Simulation summary

Cs2KAs (space group P6_3/mmc, #194) (at 300 kelvin) was studied in r2SCAN+rVV10, where its median free path (heat carriers) equals 8.5 nm, its median speed (heat carriers) equals 1.3 km/s and its median lifetime (heat carriers) equals 5.8 ps.

LaPtSbO6 (space group P312, #149) was studied in r2SCAN, where its rms displacement along one axis at 298 K (La) equals 0.076 Å, its rms displacement along one axis at 298 K (Pt) equals 0.060 Å, its rms displacement along one axis at 298 K (Sb) equals 0.062 Å and its rms displacement along one axis at 298 K (O) equals 0.086 Å.

Within r2SCAN+rVV10, Sr3Ca3As4P2 (space group P-62m, #189) is found to have a mean on site force constant (Sr) of 90 N/m, a mean on site force constant (Ca) of 73 N/m, a mean on site force constant (As) of 103 N/m and a mean on site force constant (P) of 102 N/m.

Within r2SCAN, BaYCuTe3 (space group Cmcm, #63) is found to have a band gap's slope at 300 K (by thermal expansion) of 0.14 meV/K, a band gap's zero point shift (by thermal expansion) of 11 meV and a band gap's shift at 300 K (by thermal expansion) of 47 meV.

Electron transport in Li2CdSiS4 (space group Pmn2_1, #31) was studied in r2SCAN + SOC, where its Seebeck coefficient at 300 K (doping 1e+18 per cm³) equals -353 μV/K, its Seebeck coefficient at 300 K (doping 1e+19 per cm³) equals -169 μV/K and its Seebeck coefficient at 300 K (doping 1e+20 per cm³) equals -50 μV/K.

NH4In(C2O4)2·2H2O (space group P6_222, #180) was studied in r2SCAN+rVV10 and r2SCAN, where its largest longitudinal e equals 0.00 C/m², its largest longitudinal d equals 0.0 pC/N, its largest shear d equals 4.2 pC/N, its size of hydrostatic d equals 0.0 pC/N, its largest longitudinal g equals 0.0 mV m/N and its largest thickness coupling k2 equals 0.0 %.

Within r2SCAN+rVV10, ZrTe4 (space group P4/mcc, #124) is found to have a highest mode slope of 4.1 cm-1/GPa, a highest mode Gruneisen parameter of 0.58, a least Gruneisen parameter of modes from 50 cm-1 of -0.2 and a bulk modulus of 31 GPa.

Within r2SCAN, tetragonal Ruddlesden-Popper Sr3Hf2O7 (space group I4/mmm) is found to have a highest polar longitudinal frequency of 752 cm-1.